First-principles data

We ran HSE06@PBE on MgCd2ZnSe4 (P3m1) and found that its calculated smallest valence-to-conduction band gap at the same k-point is 1.915 eV.
We ran r2SCAN0 on TiSi₃C₄ (P3m1, No. 156) (external pressure of 4.5 GPa) and found that its calculated smallest valence-to-conduction band gap at the same k-point is 3.189 eV.
We ran HSE06@PBE on Y₂O₂Se (P-3m1, No. 164) (+2% strain along [0001], no Poisson relaxation) and found that its calculated smallest valence-to-conduction band gap at the same k-point is 3.189 eV.
We ran hybrid DFT (HSE06) on Sc₅GaN₆ (C2/m, No. 12) and found that its calculated smallest valence-to-conduction band gap at the same k-point is 1.497 eV.
When GaAs (uniaxial [111] strain of -4.5%) is calculated with MS2, the calculated smallest valence-to-conduction band gap at the same k-point is 0.686 eV. In experiments on unstrained GaAs (sphalerite, F-43m), the band gap is 1.43 eV (at Γ).
When InAlPAs (Pmm2) (on the lattice of InAlPSb) is calculated with DFT-PBE, the calculated smallest valence-to-conduction band gap at the same k-point is 0.186 eV.
We ran WC on Cd₃SeTe₂ (I-4m2, No. 119) (external pressure of 1.5 GPa) and found that its calculated smallest valence-to-conduction band gap at the same k-point is 0.563 eV.
We ran GW (G0W0 from PBE) on GaP and found that its calculated smallest valence-to-conduction band gap at the same k-point is 2.578 eV. When GaP (F-43m) is measured, the smallest direct gap is 2.74 eV (gap at the Γ point).
We ran HSE06@PBE on ZnO and found that its calculated smallest valence-to-conduction band gap at the same k-point is 2.559 eV. Experimentally, ZnO (P63mc) has a band gap of 3.4 eV (0 K).
When SnO₂ (P3₂21, No. 154) is calculated with HSE06@PBE, the calculated smallest valence-to-conduction band gap at the same k-point is 3.283 eV. Experimentally, SnO2 (P42/mnm) has a band gap of 3.54 eV.
We ran DFT (LDA) on W₂Mo₂S₇Se (Pm, No. 6) and found that its calculated smallest valence-to-conduction band gap at the same k-point is 1.395 eV.
We ran B3LYP on WTeMo₂O₁₂ (P4, No. 75) (under biaxial strain of -1.5% in the (100) plane) and found that its calculated smallest valence-to-conduction band gap at the same k-point is 2.278 eV.